DFT results

rev-vdW-DF2 predicts that the band of the torsion of OH bonded to Si (one mode per cell) at the reacting site before the step O-H* + SiH3(NiPr2) → O-SiH3* + HNiPr2 on amorphous SiO2 with 4.1 OH per nm² (1.5 nm² cell) (remark: not checked against measurements; one small patch, and a learned potential made the glass; less sure, as it couples to atoms that were held) has an IR intensity per cell with the field normal to the surface of 8.9 km/mol.